Simulation summary

[vdW-DF-C09] stannite CZGS (I4̄2m), +3% axial strain in the [001] direction: energy relative to the unstrained cell = 3.085 meV/atom, uniaxial stress, positive in tension = 1.800 GPa
[GGA-PBEsol] BaCaTi₂O₆ (Amm2), biaxial ε_∥ = +3%, (010) plane: energy relative to the unstrained cell = 17.96 meV/atom, mean in-plane stress, positive in tension = 7.651 GPa
[PET-MAD-S 1.6 (machine-learned potential)] magnesium orthogermanate (I4̄2d), biaxial ε_∥ = -3%, (001) plane: energy relative to the unstrained cell = 7.914 meV/atom, mean in-plane stress, positive in tension = -3.245 GPa
[PET-OMat-S (machine-learned potential)] Hf₂InN (R3̄m), +1% axial strain in the [112̄0] direction: energy relative to the unstrained cell = 0.903 meV/atom, uniaxial stress, positive in tension = 1.732 GPa
[MACE-MPA-0+D3(BJ) (machine-learned potential)] rock-salt BaO (Fm-3m), +1.5% shear strain between [001] and [110]: energy relative to the unstrained cell = 0.475 meV/atom, shear stress = 0.475 GPa
[MS-PBEl] Ba2MgS2Br2 (I4/mmm), +1.2% biaxial strain in the (001) plane: energy relative to the unstrained cell = 1.951 meV/atom, mean in-plane stress, positive in tension = 0.904 GPa
[PET-MAD-S 1.6 (machine-learned potential)] Cu7PtAu (Imm2), +2.4% biaxial strain in the (100) plane, other dimensions held: energy relative to the unstrained cell = 13.62 meV/atom, mean in-plane stress, positive in tension = 6.832 GPa
[PET-MAD-S 1.6 (machine-learned potential)] tetragonal triuranium silicide, biaxial ε_∥ = +3.6%, (100) plane: energy relative to the unstrained cell = 35.56 meV/atom, mean in-plane stress, positive in tension = 7.768 GPa
[PET-OMAD-S (machine-learned potential)] SrCaCu₄O₄ (I4̄m2), +2.25% [100]/[001] shear strain: energy relative to the unstrained cell = -0.092 meV/atom, shear stress = 0.472 GPa
[r2SCAN+SOC] strontium dioxide (I4/mmm), -1% axial strain in the [100] direction: energy relative to the unstrained cell = 0.671 meV/atom, uniaxial stress, positive in tension = -1.515 GPa
[PET-MAD-S 1.6+D3(BJ) (machine-learned potential)] Si₂C₃ (C2/m), +2% axial strain in the [100] direction: energy relative to the unstrained cell = 4.822 meV/atom, uniaxial stress, positive in tension = 7.521 GPa
[PET-OMat-S (machine-learned potential)] Cd4SnSe5 (I4/mmm), +0.75% uniaxial strain along [110]: energy relative to the unstrained cell = 0.375 meV/atom, uniaxial stress, positive in tension = 0.628 GPa
[rVV10] C₅H₄N₂Se₂ (P2₁/m), biaxial ε_∥ = +2%, (010) plane (remark: doubtful: the cells may be in different spin or electronic states, so their differences needn't come from the stated change): energy relative to the unstrained cell = 1.792 meV/atom, mean in-plane stress, positive in tension = 0.982 GPa
[GGA-PBEsol] Ag3AsS4 (Pmn21), +2% biaxial strain in the (100) plane, other dimensions held: energy relative to the unstrained cell = 7.126 meV/atom, mean in-plane stress, positive in tension = 2.611 GPa
[r2SCAN meta-GGA] YCuSnS₃ (P2₁/m), biaxial ε_∥ = +3%, (001) plane: energy relative to the unstrained cell = 9.531 meV/atom, mean in-plane stress, positive in tension = 2.182 GPa
[Stillinger-Weber (force field)] hexagonal zinc telluride (P6₃mc), +2% axial strain in the [112̄0] direction: energy relative to the unstrained cell = 2.063 meV/atom, uniaxial stress, positive in tension = 1.222 GPa
[CHGNet 0.3.0 (machine-learned potential)] BaSc₂FeO₆ (R3̄), +0.75% [0001]/[11̄00] shear strain: energy relative to the unstrained cell = 0.066 meV/atom, shear stress = 0.189 GPa
[r2SCAN meta-GGA] MgCu₂O₃ (Pmmn), +0.5% axial strain in the [100] direction: energy relative to the unstrained cell = 0.166 meV/atom, uniaxial stress, positive in tension = 1.470 GPa
[SevenNet-l3i5 (machine-learned potential)] VPt₂Al₄ (R3̄m), +3% axial strain in the [11̄00] direction (remark: not the ground state): energy relative to the unstrained cell = 4.733 meV/atom, uniaxial stress, positive in tension = 3.170 GPa
[r2SCAN+D3(BJ)] tetradymite-type Sb₂SeTe₂, biaxial ε_∥ = -2%, (112̄0) plane: energy relative to the unstrained cell = 5.806 meV/atom, mean in-plane stress, positive in tension = -1.549 GPa
[r2SCAN+D3(BJ)] C₈H₇BrO₂ (P1̄), biaxial ε_∥ = -2%, (001) plane: energy relative to the unstrained cell = 0.490 meV/atom, mean in-plane stress, positive in tension = -0.393 GPa
[MACE-MPA-0 (machine-learned potential)] Fe2Pd3Pt2Ni (Amm2), -4.5% uniaxial strain along [010], other dimensions held: energy relative to the unstrained cell = 34.22 meV/atom, uniaxial stress, positive in tension = -18.59 GPa
[r2SCAN+D3(BJ)] LiAg2PCl6 (R3), -3% biaxial strain in the (0001) plane: energy relative to the unstrained cell = 3.663 meV/atom, mean in-plane stress, positive in tension = -0.595 GPa
[GGA-PBEsol] AgCuAu₃Sn₃ (P3m1), (101̄0)-plane biaxial strain: +3%, cell clamped out of plane (remark: doubtful): energy relative to the unstrained cell = 21.23 meV/atom
[rVV10] C₁₀H₆Ga₂F₄N₄ (C2/m), uniaxial [001] strain of +3%, laterally clamped: energy relative to the unstrained cell = 0.719 meV/atom, uniaxial stress, positive in tension = 0.634 GPa
[PET-MAD-S 1.6 (machine-learned potential)] Al₃BNP₃ (Cm), (010)-plane biaxial strain: +2%, cell clamped out of plane: energy relative to the unstrained cell = 10.19 meV/atom, mean in-plane stress, positive in tension = 4.987 GPa
[rev-vdW-DF2] Ag₂WBr₆ (R3̄), biaxial ε_∥ = +1.5%, (0001) plane: energy relative to the unstrained cell = 1.762 meV/atom, mean in-plane stress, positive in tension = 0.762 GPa
[EAM (force field)] ZrPt₇ (Fm3̄m), uniaxial [111] strain of +3%, laterally clamped: energy relative to the unstrained cell = 9.231 meV/atom, uniaxial stress, positive in tension = 5.652 GPa
[MACE-MPA-0 (machine-learned potential)] Al₇As₄Sb₃ (R3), +2.4% axial strain in the [0001] direction: energy relative to the unstrained cell = 4.513 meV/atom, uniaxial stress, positive in tension = 2.309 GPa
[r2SCAN meta-GGA] copper(I) tetracyanoborate (P4̄3m), biaxial ε_∥ = -2%, (110) plane: energy relative to the unstrained cell = 1.862 meV/atom, mean in-plane stress, positive in tension = -0.840 GPa
[GGA-PBEsol] WNi₅Al₄ (P4/mmm), biaxial ε_∥ = +3%, (001) plane (remark: doubtful): energy relative to the unstrained cell = 13.51 meV/atom
[PET-MAD-S 1.6 (machine-learned potential)] Y₃PdIn₅ (P6̄2m), -1.5% axial strain in the [11̄00] direction: energy relative to the unstrained cell = 1.634 meV/atom, uniaxial stress, positive in tension = -1.407 GPa